Computed values

Task: estimate the ωB97M-V/C-PCM//B3LYP-D4 result for Si–O bond cleavage in water of the SiON model cluster Si(NH2)2(OH)–OSiH3 by HF with added HCl (3 further explicit waters, etchant at 1 mol/L, its parts already together, associative path) (remark: this method missed its lab check; the change with temperature is unreliable; probably overstates the barrier, as another protonated group would leave first; another path, with a much lower barrier, may be taken instead).
Answer: lg(k/s⁻¹) per bond from Eyring theory at 80 °C and c(preassociated etchant) = 1 mol/L 7.9

Q: What does PBEsol on HSE06 geometries give for the complex formed by Al substituting for Zr and N substituting for O (AlZr–NO) in ordered Hf0.5Zr0.5O2 (Pc, monoclinic) (polar orthorhombic phase, Hf and Zr in alternate (001) planes, charge +1, spin 1/2, on the O site with 1 Hf and 2 Zr at a mean 2.11 Å, about C1 symmetry, nucleus: N with 1 O at 1.41 Å, 1 Al at 1.93 Å and 1 Hf at 2.34 Å, part of the defect and with the most spin)?
A: The isotropic hyperfine parameter A_iso of ¹⁴N is 21.9 MHz, the nitrogen-14 anisotropic hyperfine parameter (A∥ − a)/2 is 38.3 MHz, the ¹⁴N quadrupole coupling constant e²qQ/h is -6.21 MHz and the Voronoi spin population of the atom is 0.749 electrons.

Q: What does hybrid DFT (HSE06) give for S_N at an interfacial N dangling bond with Al2Ga back-bonds in SiO2 on the polar faces of Al0.25Ga0.75N (1.0 Å into the Al0.25Ga0.75N from interface 2, the N face, (000-1), of Al0.25Ga0.75N against SiO2) (remark: one site in one model; shallow levels aren't counted; the defect moves or rebonds away from this site)?
A: The charge state with minimum formation energy at the Al0.25Ga0.75N VBM is 2 e and the stable defect charge state at EF = EC of Al0.25Ga0.75N is 0.00 e.

Task: estimate the HISS + transition-state theory with a kT/h prefactor result for near-interface Ge dangling bond (back bonds: 2 Ge, 1 O) in Al2O3 on Ge(001) (0.3 Å into the Ge from interface 2, the lower (001) face of Ge against Al2O3, total charge 0, reaction: Ge-H → bare Ge + H on a nearby anion) (remark: one path at one site in one model; not checked against measurements).
Answer: common logarithm of the forward rate coefficient in s⁻¹, with zero-point correction, at 125 °C 6.8 and common logarithm of the forward rate coefficient in s⁻¹, with zero-point correction, at 400 °C 9.5

Task: estimate the DFT-PBEsol result for the band of the scissor of CH2 bonded to C and Si (one mode per cell) at the reacting site after the step O-H* + Si(nPr)Cl3 → O-Si(nPr)Cl2* + HCl on hydroxyl-covered (0001) face of alpha-Al2O3 with 15.3 bridged OH groups/nm² (1.4 nm² cell) (remark: not checked against measurements; the product may have lower forms; rough, from few k-points).
Answer: IR band intensity per simulation cell (sum over both field directions parallel to the surface) 2.6 km/mol

Task: estimate the r2SCAN+rVV10//rev-vdW-DF2 result for the reaction Ni2Al3(s) + Ni(EtCp)2(g) → 3 NiAl(s) + 19/2 C(s) + 9/2 CH4(g) (remark: this method missed its lab check, putting depositions too far uphill).
Answer: electronic energy change of the reaction, ΔE -6.47 eV, ΔrG at 200 °C, pi = 1 bar for every gas -8.59 eV, ΔrG at 300 °C, pi = 1 bar for every gas -8.97 eV and ΔrG at 400 °C, pi = 1 bar for every gas -9.34 eV

Q: What does optB88-vdW//rev-vdW-DF2 give for HN(CH3)2 adsorbed on Al-terminated γ-TiAl(110) precovered with 17.5 Al per nm² (1.37 nm² cell) (remark: the same calculation in rev-vdW-DF2 missed its lab check on clean surfaces)?
A: The adsorption energy E_ads (negative = bound) is -1.14 eV and the change in adsorption energy relative to the clean surface (positive = weaker binding) is 0.05 eV.

Task: estimate the r2SCAN+rVV10 with HSE06 band edges result for Mo substituting for Pb (MoPb) in rock salt PbSe (with the pure elements as reservoirs) (remark: not checked against measurements).
Answer: formation energy (EF = Eg/2) 1.47 eV and most stable charge state with the Fermi level at midgap 1 e